First-principles data

Formula & Space group & System & Theory & Result \\
\hline
Cs3HgCl5 & Pnma & (001) surface, ending in Cl over Cl and 2 Cs & r2SCAN+rVV10 & E − E$_{VBM}$ of occupied surface states 0.47 eV; mean of the two principal surface stresses (tension positive) -0.1 N/m \\
monoclinic Sr$_5$W$_3$O$_{14}$ & #9 & (001)-oriented surface, top layer Sr, then Sr and O & DFT (r2SCAN) & E − E$_{VBM}$ of occupied surface states 0.37 eV; unoccupied surface-state depth (E$_c$ − E$_{ss}$) 0.14 eV; mean of the two principal surface stresses (tension positive) -1.9 N/m \\
alpha-cristobalite GeO$_2$ & - & (001)-oriented surface, top layer O, then Ge & DFT (r2SCAN) & E − E$_{VBM}$ of occupied surface states 1.47 eV; mean of the two principal surface stresses (tension positive) 0.4 N/m \\
Sr2FeTaO6 & P21/c & (010) surface, ending in 2 O over Sr2FeTaO2 & r2SCAN+U & E − E$_{VBM}$ of occupied surface states 0.63 eV; mean of the two principal surface stresses (tension positive) 1.0 N/m \\